DFT results

| formula | space group | functional | result |
|---|---|---|---|
| ordered Mg₀.₇₅Cd₀.₂₅O | R3̄m, No. 166 | MACE-MPA-0 (machine-learned potential) | modulus of rigidity (Hill average) 82.78 GPa; VRH-averaged elastic modulus E 208.2 GPa; second-order elastic constant C11 262.2 GPa; second-order elastic constant C12 84.39 GPa; second-order elastic constant C13 77.68 GPa; second-order elastic constant C33 286.3 GPa |
| Hf2GaC | R-3m | PBEsol | ΔE_f -0.8 eV/atom |